Computed values

We ran DFT-LDA on NbBi (I41md) (+0.8% biaxial strain in the (001) plane) and found that its V/N is 22.5 Å³/atom.